crystal  space group  system  method  remark  result
hydrolysis TS of the Ga-N bond in the GaN cluster model GaF$_{2}$(H$_{2}$O)-NHGa(OH)$_{2}$(H$_{2}$O), solvated in water  -  3 further explicit waters, in pure water, hydrolysis; at this point: Ga-N breaks  ωB97M-V/SMD//B3LYP-D4  -  Wiberg bond order between the central Ga and the leaving N 0.09; q$_{IAO}$(central Ga) 1.43 e; IAO charge q(N) of the leaving atom -0.99 e
ordered Mg$_{0.75}$Cd$_{0.25}$Te  P$\bar{4}$3m  As$_{\mathrm{Mg}}$, atomically ordered alloy  r²SCAN+rVV10 with HSE06 band edges  such peaks were too low in GaN  PL band maximum ħω_max for radiative capture of a VBM hole in charge state 0 0.82 eV
bare diamond(001) surface, 2×1 reconstructed  -  neutral Sn atom on C's site, periodic surface cell, 1.01 nm²  r²SCAN+rVV10  -  Bader charge of the Sn atom (in the ninth atomic layer) 1.77 e
aqueous equilibrium [In(H3SiO4)(H2O)5]²⁺ + H3SiO4⁻ ⇌ [In(H3SiO4)2(H2O)5]⁺  -  ligand, in any protonation state: silicate  PBE0-D3(BJ)/SMD//B3LYP-D4 with 12 explicit outer waters  the same calculation in ωB97M-V/SMD missed its lab check; the method's mean absolute error on like measurements is 3.3 log units  log stability constant (log₁₀ K) at 25 °C 2.5
the reaction Mo(C6H6)2* → Mo(C6H6)* + C6H6* on Mo(110) precovered with 11.4 O per nm²  -  1.75 nm² cell  RPBE//rev-vdW-DF2  includes a transfer of charge that depends on the cell, and is probably overstated; the layer has a lower arrangement that the search missed; the path may rise further; only an estimate, as no saddle converged; the top lies below the separated reactants or products  energy barrier for the surface reaction from the adsorbed initial state 0.83 eV
zinc-blende aluminum arsenide  -  Cu$_{\mathrm{Al}}$, charge -2, atom: As with 1 Cu at 2.39 Å and 3 Al at 2.41 Å, 2.4 Å from the defect  PBEsol ΔSCF on r²SCAN geometries  such values missed their lab check; one k-point can split like atoms by about 0.3 eV  As 3d binding energy shift with respect to the pristine bulk -1.09 eV
wurtzite aluminum nitride  P6$_{3}$mc  B$_{\mathrm{Al}}$–N$_{\mathrm{i}}$ pair, charge +2, spin 1/2, about Cs symmetry, nucleus: Al with 4 N at 1.85 to 2.09 Å, 2.98 Å from the atom with the most spin, mean of 2 alike  PBEsol on HSE06 geometries  -  quadrupole coupling constant C$_{Q}$(²⁷Al) 12.6 MHz; spin-up minus spin-down electron count in the atom's Voronoi cell 0.023 electrons
gaseous MgCp(CF3)  -  name: (cyclopentadienyl)(trifluoromethyl)magnesium  G0W0@ωB97X-D3(BJ)//ωB97X-D3(BJ)  not checked against measurements  negative of the energy of occupied level 14 relative to vacuum, counted from the highest, degenerate levels grouped 23.0 eV; negative of the energy of occupied level 15 relative to vacuum, counted from the highest, degenerate levels grouped 27.5 eV; negative of the energy of occupied level 16 relative to vacuum, counted from the highest, degenerate levels grouped 36.7 eV; negative of the energy of occupied level 17 relative to vacuum, counted from the highest, degenerate levels grouped 39.1 eV
supported Rh_5 cluster on the θ-TaN(0001) surface with a complete NH layer in the next N positions  -  lowest total energy among the structures sampled, no cluster-surface reaction  DFT (PBEsol)  the same calculation in r2SCAN+rVV10 missed its lab check; rests on an intact structure that is metastable against reacting with the surface; an idealized termination  ΔE per atom relative to bulk metal 2.65 eV; mean adsorption energy per atom relative to free atoms (positive = exothermic) 4.02 eV; fragmentation energy, N → 3 + 2 atoms, both fragments adsorbed 0.67 eV
the aqueous conversion of [Bi(C6H4O7)(H2O)3]⁻ (distorted pentagonal pyramidal, singlet, ligand bound by 1 alcohol O and 2 carboxyl O) to [Bi(C6H4O7)(H2O)4]⁻ (pentagonal bipyramidal, singlet, ligand bound by 1 alcohol O and 2 carboxyl O)  -  balanced by liquid water; ligand, in any protonation state: citrate  r²SCAN-D4/SMD//B3LYP-D4 with no outer waters  not checked against measurements  ΔG° at 25 °C 8.1 kJ mol⁻¹
titanium silicon carbide (Ti$_{3}$SiC$_{2}$)  P6$_{3}$/mmc  Zr$_{\mathrm{Ti}}$, most favorable crystallographically distinct site  PBEsol on r²SCAN geometries  not checked against measurements  Zr impurity formation energy, referenced to bulk Zr and bulk Ti 0.41 eV
Q³ α-cristobalite SiO$_{2}$(101) surface (4.9 SiOH nm⁻²)  -  band of the Si-O stretch of O bonded to Hf and Si (mixed with the Hf-O stretch of O bonded to Hf and Si; one mode per cell) at the reacting site after the step O-Hf(OMe)3* + H2O → O-Hf(OH)(OMe)2* + MeOH (earlier: Hf(OMe)4 monomer binds at O-H and loses OMe as MeOH), supercell cross-section 1.6 nm²  r²SCAN+rVV10  not checked against measurements; the product may have lower forms  surface-normal component of the infrared intensity per cell 380 km/mol
ordered In$_{0.5}$Ga$_{0.5}$As  -  recoil event initiated on the gallium sublattice, CuAu-ordered zinc blende, PKA bonded to 4 As, 144-atom supercell, 0 K, recoil along [0.33 -1 -0.5], 25° from the nearest bond direction, impact parameter 1.0 Å to the As atom 2.3 Å ahead, single trajectory at E$_{PKA}$ = 11.9 eV  r²SCAN molecular dynamics  -  excess potential energy over the defect-free crystal at t = 57.13 fs 5.31 eV; excess potential energy over the defect-free crystal at t = 90.4 fs 7.88 eV; excess potential energy over the defect-free crystal at t = 131.74 fs 9.31 eV; excess potential energy over the defect-free crystal at t = 199.24 fs 9.60 eV; excess potential energy over the defect-free crystal at t = 290.06 fs 6.11 eV; excess potential energy over the defect-free crystal at t = 436.63 fs 7.09 eV
V_O near the a-SiO$_{2}$/β-Ga$_{2}$O$_{3}$($\bar{2}$01) interface  -  0.4 Å into the amorphous SiO2 from interface 1, total charge +2, reaction: H in the O vacancy + H on a nearby anion → the vacancy + H2  HSE06 + transition-state theory with a kT/h prefactor  one path at one site in one model; an end point may not be fully relaxed; more than one step, with one saddle converged; the products have a lower arrangement; not checked against measurements  decadic logarithm of the ZPVE-corrected rate constant of the reverse reaction in s⁻¹ at 125 °C -0.9; decadic logarithm of the ZPVE-corrected rate constant of the reverse reaction in s⁻¹ at 400 °C 5.0
ligand-exchange pathway from TiHBr$_{3}$ + AlH$_{3}$ to TiH$_{2}$Br$_{2}$ + AlH$_{2}$Br in the gas phase  -  -  CCSD(T)//ωB97X-D3(BJ)  not checked against measurements  enthalpy of reaction at 298 K 44.4 kJ mol⁻¹
otherwise uncovered (110) surface of GaAs  -  reaction H* + H* → H2(g) (recombinative desorption) at two bonded surface atoms (Ga-H and Bi-H), periodic surface cell, 1.35 nm²  transition-state theory on HSE06-D3(BJ)//r²SCAN+rVV10  r2SCAN+rVV10 missed its lab check on barriers  log10 k (k in s⁻¹) at 400 °C 7.5; log10 k (k in s⁻¹) at 550 °C 8.5; log10 k (k in s⁻¹) at 700 °C 9.2
non-crystalline In–Ga–Zn oxide with [In]:[Ga]:[Zn] = 10:1:1  -  In atom (bonded to 4 O; to 5 O without the defect; 3.96 Å from the defect) at interstitial H (charge +1; as a hydroxyl; nearest metals In at 2.6 Å, In at 2.6 Å, Zn at 2.7 Å, In at 2.8 Å and In at 3.3 Å)  r2SCAN meta-GGA  such values missed their lab check, which had only other elements; a learned potential made the glass  C_Q (e²qQ/h) of ¹¹⁵In -300 MHz; EFG tensor asymmetry 0.57
a 4-atom Mo cluster on bare monoclinic WO3(001)  -  lowest form found, unreacted with the surface  r²SCAN+rVV10  this method missed its lab check; an atom lies within the surface  ΔE per atom relative to bulk metal 1.75 eV; mean adsorption energy per atom relative to free atoms (positive = exothermic) 4.24 eV; fragmentation energy, N → 2 + 2 atoms, both fragments adsorbed 0.34 eV
rutile (titanium dioxide)  -  Au$_{\mathrm{Ti}}$, total magnetization 1 μB (charge 0) and 0 μB (charge -1), defect in a metastable atomic configuration at charges 0 and -1  DD-r²SCAN  one charge is never the lowest (negative U); depends on the cell's size; a lower state was found; such values missed their lab check  vertical photoluminescence energy for electron capture at charge 0 0.91 eV; vertical electron photoionization energy of the defect in charge state -1 2.57 eV
atomically adsorbed hydrogen on I-covered RuAl(100) (Al-terminated, initial I coverage 3.7 per nm²)  -  cell cross-section 1.07 nm^2  RPBE//rev-vdW-DF2  the same calculation in rev-vdW-DF2 missed its lab check on clean surfaces  formation energy referenced to gas-phase H$_{2}$ -0.04 eV; change in adsorption energy relative to the clean surface (positive = weaker binding) 0.12 eV
[WO(C$_{2}$O$_{4}$)(OH)(H$_{2}$O)$_{2}$](aq)  -  distorted octahedral, doublet, ligand bound by 2 carboxyl O; ligand, in any protonation state: oxalate  ωB97M-V/SMD//B3LYP-D4 with no outer waters  -  net spin population (α − β) on W 0.97
non-crystalline In–Ga–Zn oxide with [In]:[Ga]:[Zn] = 2:1:2  -  O atom (of a hydroxyl; neighbours Zn at 2.07 Å (which has 4 O), In at 2.13 Å (6 O), In at 2.19 Å (5 O); H at 0.998 Å; 1.0 Å from the defect) at interstitial H (charge +1; as a hydroxyl; nearest metals Zn at 2.4 Å, Zn at 2.4 Å, In at 2.5 Å, In at 2.6 Å and Ga at 2.7 Å)  r²SCAN with half a core hole  such values missed their lab check; a learned potential made the glass  O K-edge NEXAFS onset shift referenced to the same atom without the defect 2.30 eV; shift in the center of gravity of the O K-edge absorption relative to the same atom without the defect 1.84 eV
pristine Cu(110) after an uptake of 8.4 Cl atoms nm⁻²  -  recoil ejection of Cu from the surface, kick along the outward normal to the Cu atom, which has 7 Cu-Cu and 2 Cu-Cl bonds to the surface and lies 1.82 Å below the highest atom, 0.72 nm² cell at 0 K, one trajectory after a recoil of 6.24 eV, the departing fragment being the kicked atoms with any ligands that hung on them, less any that have broken away  r²SCAN molecular dynamics  -  upward displacement of the departing fragment at t = 105.14 fs 3.51 angstrom; upward displacement of the departing fragment at t = 131.29 fs 4.02 angstrom; upward displacement of the departing fragment at t = 162.55 fs 4.53 angstrom
hafnon (hafnium silicate)  -  B$_{\mathrm{Si}}$–P$_{\mathrm{Si}}$ pair, charge -1, spin 1/2, about C1 symmetry, nucleus: Hf with 8 O at 2.11 to 2.27 Å, 3.48 Å from the atom with the most spin  PBEsol on HSE06 geometries  this charge is never the stable one; the isotropic part lacks core polarization  isotropic hyperfine coupling constant of ¹⁷⁷Hf -6.03 MHz; ¹⁷⁷Hf dipolar HFC A$_{dip}$ (A∥ = A$_{iso}$ + 2A_dip) 0.45 MHz